{"formula": "Al3In5PSb7", "sg": "Pmm2", "xc": "hybrid DFT (HSE06)", "calculated E_gap [eV]": 0.61}
{"formula": "Pb2ZrSnO6 (lead zirconium tin oxide)", "sg": "Pmm2", "case": "(001)-plane biaxial strain: -1%", "xc": "evGW@r2SCAN", "remark": "doubtful: the step to a band edge, which was taken from another method's bands, may not hold here", "calculated E_gap [eV]": 3.70}
{"formula": "cinnabar-type HgSe", "xc": "GW (G₀W₀@PBE)", "calculated E_gap [eV]": 1.40, "experimental value": "HgSe (F-43m): band gap = 0.0 eV (zero-gap material)"}
{"formula": "RbMgNaTe2", "sg": "I-4m2", "xc": "DD-RSH-CAM", "calculated E_gap [eV]": 3.01}
{"formula": "SnGe3Te4", "sg": "Pmmm", "xc": "SCAN0", "calculated E_gap [eV]": 0.48}
{"formula": "SNF", "sg": "P-421c", "xc": "evGW0@r2SCAN", "calculated E_gap [eV]": 6.17}
{"formula": "CsGeS5Ta", "sg": "P-1", "case": "3 GPa", "xc": "hybrid DFT (HSE06)", "calculated E_gap [eV]": 1.47, "experimental value": "CsGeS5Ta (triclinic) at ambient pressure: band gap = 1.99 eV"}
{"formula": "AlAs4B3", "sg": "R3m", "xc": "hybrid DFT (HSE06)", "calculated E_gap [eV]": 0.75}
{"formula": "Mn-Fe-Pd compound Mn3FePd4", "sg": "P2/m", "xc": "vdW-DF2", "calculated E_gap [eV]": 0.00}
{"formula": "PdAu2Sn4", "sg": "R-3m", "xc": "DFT-LDA", "calculated E_gap [eV]": 0.00}
{"formula": "As2PbSb2SnZn2", "sg": "Fmm2", "xc": "hybrid DFT (HSE06)", "calculated E_gap [eV]": 0.00}
{"formula": "Mg2O4Si", "sg": "P-3m1", "case": "-2.25% strain along the [1-100] axis, no transverse cell relaxation", "xc": "AM05", "calculated E_gap [eV]": 4.97, "experimental value": "unstrained Mg2O4Si (forsterite, Pnma): band gap = 8.4 eV (single crystal)"}
{"formula": "MgAl2O4 (magnesium aluminum oxide)", "sg": "Cmcm", "case": "(001)-plane biaxial strain: +2.4%", "xc": "BLYP", "calculated E_gap [eV]": 5.05}
{"formula": "ScBiS3 (scandium bismuth sulfide)", "sg": "R3c", "case": "(0001)-plane biaxial strain: +1%", "xc": "DFT (PBEsol)", "calculated E_gap [eV]": 1.59}
{"formula": "cubic Br3CsPb", "sg": "Pm-3m", "case": "uniaxial strain ∥ [110]: +1%", "xc": "DFT-LDA", "calculated E_gap [eV]": 1.12}
{"formula": "Ga8Se5S3", "sg": "P3m1", "case": "-1% biaxial strain in the (0001) plane", "xc": "GLLB-SC", "calculated E_gap [eV]": 2.35}
{"formula": "F2O6Sb2Ti", "sg": "P-3m1", "xc": "GW (G₀W₀@r2SCAN)", "calculated E_gap [eV]": 3.63}
{"formula": "Pd3Se4 (palladium selenide)", "sg": "C2/m", "case": "uniaxial strain ∥ [100]: -0.5%", "xc": "GAM", "calculated E_gap [eV]": 0.00}
{"formula": "Zr-Fe-Cu compound Zr2Fe2Cu", "sg": "C2/c", "xc": "hybrid DFT (HSE06)", "calculated E_gap [eV]": 0.00}
{"formula": "CuIO2Sr2", "sg": "R-3m", "xc": "hybrid DFT (HSE06)", "calculated E_gap [eV]": 4.09}
{"formula": "LaMnGe (lanthanum manganese germanide)", "sg": "P4/nmm", "case": "uniaxial strain ∥ [001]: -2%", "xc": "r2SCAN+SOC", "calculated E_gap [eV]": 0.00}
{"formula": "O2SYb2", "sg": "P-3m1", "case": "12 GPa", "xc": "DFT-LDA", "calculated E_gap [eV]": 0.00}
{"formula": "Mn2HfTeO8", "sg": "Cmmm", "case": "spins alternating (001) planes", "xc": "optB86b-vdW+U", "calculated E_gap [eV]": 1.35}
{"formula": "F6Ge4S", "sg": "R3", "xc": "DFT-LDA", "calculated E_gap [eV]": 2.80}
{"formula": "CFSr", "sg": "C2/m", "case": "(001)-plane biaxial strain: -4.5%", "xc": "evGW0@r2SCAN", "calculated E_gap [eV]": 6.82}
{"formula": "Ta-Ir-Co compound TaIr2Co", "sg": "Ama2", "xc": "HSEsol+SOC", "calculated E_gap [eV]": 0.00}
{"formula": "CGaTi2 MAX phase", "sg": "P63/mmc", "case": "uniaxial strain ∥ [0001]: +1.2%", "xc": "DFT-LDA", "calculated E_gap [eV]": 0.00}
{"formula": "C5H5N3O", "sg": "P-1", "case": "6 GPa", "xc": "mBJ", "calculated E_gap [eV]": 2.97}
{"formula": "Bi2GaIn3P2", "sg": "Amm2", "case": "lattice fixed to that of In3GaP2Sb2", "xc": "r2SCAN+D4", "calculated E_gap [eV]": 0.00}
{"formula": "Br2C6F4", "sg": "P21/c", "case": "lattice fixed to that of C6F4I2", "xc": "DD-r2SCANH", "calculated E_gap [eV]": 6.51}
{"formula": "Fe-Co-Pd compound FeCo9Pd2", "sg": "P3m1", "case": "lattice fixed to that of FeCo9Ni2", "xc": "DFT (r2SCAN)", "calculated E_gap [eV]": 0.00}
{"formula": "CoPt5Cu4", "sg": "P4/mmm", "xc": "PBEsol+DMFT", "calculated E_gap [eV]": 0.00}